Calculations on Hf4TaSb4 in I4/m, No. 87 with DFT-LDA (remark: doubtful: it includes the strain energy of another functional's geometry) yield a Hf5Sb4–Ta5Sb4 mixing energy (I4/m endmembers as reference) of -43.69 meV atom⁻¹.